With MACE-MPA-0 (machine-learned potential), we obtain for Al₄Ni₅Ta in P4/mmm, #123 a Hill shear modulus of 72.98 GPa, an E_VRH of 192.4 GPa, a C11 of 229.7 GPa, a C12 of 145.3 GPa, a C13 of 152.1 GPa and a C33 of 226.8 GPa.
With r²SCAN, we obtain for AgAs₆CuSi₄ in Cm, #8 (lattice fixed to that of CuAgSi₄P₆) (remark: doubtful: a control may not isolate what it is meant to, or may not be quite as described) a theoretical bandgap energy of 0.25 eV.
Calculations on NbNiSi₃ in Cmmm, #65 (+1.6% axial strain along [001] at fixed cross-section) with r2SCAN+rVV10 yield a DOS near E_F (about ±0.2 eV) of 0.469 states/eV per atom, an E_strained − E_unstrained of 2.840 meV/atom and a stress along the uniaxial loading direction (positive for tension) of 3.960 GPa.
With GGA-PBEsol, we obtain for ordered Zr₀.₅Hf₀.₅Si₀.₅Ge₀.₅ in Pmmm, #47 an average volume per atom of 17.9 Å³/atom.
Calculations on Ga4Al4Se7S in P3m1 with r²SCAN yield a theoretical bandgap energy of 1.53 eV.
With WC, we obtain for Mn2Ge in P63/mmc a DOS near E_F (about ±0.2 eV) of 0.948 states/eV per atom, a spin polarization near the Fermi level of -20.00 % and a largest atomic spin magnetic moment of 2.078 μB.
Calculations on Hg₃Te₇Zn₄ in R3m, #160 ((0001)-plane biaxial strain: -1.5%) with r²SCAN yield an out-of-plane strain normal to (0001) of 1.009 %.
With MACE-MPA-0 (machine-learned potential), we obtain for AlH₆KOs in P312, #149 (remark: without LO-TO splitting) a highest optical phonon frequency at Γ of 1970 cm-1.
With evGW0@r2SCAN, we obtain for zinc gallium selenide in Fd3̄m, #227 a theoretical bandgap energy of 1.51 eV. Experiment gives ZnGa2Se4 (phase not stated) a band gap of 2.2 eV (298 K, approximate value).
Calculations on K2NiBr4 in I4/mmm with r²SCAN yield a largest atomic spin magnetic moment of 1.613 μB.
With PET-OMat-S (machine-learned potential), we obtain for MgCd3SSe3 in P3m1 a C44 of 14.38 GPa, a Poisson's ratio (Hill) of 0.344, a speed of sound (longitudinal, polycrystalline) of 3.816 km/s, an isotropic aggregate V_S of 1.860 km/s and a Debye temperature from elastic wave velocities of 204.4 K.
With r2SCAN-L, we obtain for tungsten diarsenide in Cmc2₁, #36 (-0.5% uniaxial deformation along [001]) a DOS near E_F (about ±0.2 eV) of 0.199 states/eV per atom.
Calculations on Fe₅Ni₄Pt₄ in I4/m, #87 (at 2 GPa) with r²SCAN yield a magnetization M of 1.49 μB per atom.
With LDA, we obtain for hexagonal zirconium monoxide in P6̄2m, #189 (at 5 GPa) a DOS near E_F (about ±0.2 eV) of 0.052 states/eV per atom.
Calculations on ordered HfZrMo₀.₇₅W₀.₂₅Ir in P4̄3m, #215 ((001)-plane biaxial strain: +3%) with optB88-vdW yield a DOS near E_F (about ±0.4 eV) of 0.812 states/eV per atom.
With PET-OMat-S (machine-learned potential), we obtain for Ti3Co5Al2 in P4/mmm a wavenumber of the lowest-lying optical phonon at the Brillouin zone centre (negative if imaginary) of 83.13 cm-1.